Calculated properties

Crystal, Symmetry, System, Method, Result
rutile germanium dioxide, P42/mnm, holes in the valence band, r2SCAN + SOC, Seebeck coefficient at 600 K and a carrier concentration of 1e+18 cm⁻³ 627 μV K⁻¹; Seebeck coefficient at 600 K and a carrier concentration of 1e+19 cm⁻³ 429 μV K⁻¹; Seebeck coefficient at 600 K and a carrier concentration of 1e+20 cm⁻³ 238 μV K⁻¹; Seebeck coefficient at 600 K and a carrier concentration of 1e+21 cm⁻³ 89 μV K⁻¹
Rb2Ni3S4, Fmmm, -, r2SCAN, "root-mean-square displacement of rubidium atoms along a at 298 K 0.138 Å; Rb rms displacement from equilibrium along b, ⟨u_b²⟩^(1/2), at 298 K 0.146 Å; r.m.s. amplitude of thermal vibration of Rb along the c-axis at T = 298 K 0.159 Å; root-mean-square displacement of nickel atoms along a at 298 K 0.103 Å; Ni rms displacement from equilibrium along b, ⟨u_b²⟩^(1/2), at 298 K 0.103 Å; r.m.s. amplitude of thermal vibration of Ni along the c-axis at T = 298 K 0.128 Å"
gallium(III) sulfide, Cm, T = 600 K, r2SCAN+rVV10, cubic anharmonicity of the forces at classical thermal amplitudes as a percentage of the harmonic term 25; 4ph percentage of the scattering rate of heat-carrying modes 20; percentage of κ_lat carried by phonon coherences 4
CuSiAsS, R3m, -, r2SCAN, ε(0) 11.6
Ti6O, P-31m, T = 300 K, r2SCAN, frequency ω at which the normalized cumulative κ_L reaches 50% 127 cm^-1; frequency ω at which the normalized cumulative κ_L reaches 90% 207 cm^-1
K2EuF6, Immm, at 300 K, r2SCAN, 50% thermal conductivity accumulation frequency at 100 nm grain size 57 cm^-1; 90% thermal conductivity accumulation frequency at 100 nm grain size 165 cm^-1
Ga7AlP8, F-43m, holes in the valence band, r2SCAN + SOC, Seebeck coefficient at 900 K and a carrier concentration of 1e+18 cm⁻³ 685 μV K⁻¹; Seebeck coefficient at 900 K and a carrier concentration of 1e+19 cm⁻³ 487 μV K⁻¹; Seebeck coefficient at 900 K and a carrier concentration of 1e+20 cm⁻³ 292 μV K⁻¹; Seebeck coefficient at 900 K and a carrier concentration of 1e+21 cm⁻³ 117 μV K⁻¹
La3AlS6, Cmc21, -, r2SCAN+rVV10, specific isochoric heat capacity c_v at T = 298 K 0.357 kJ/(kg K)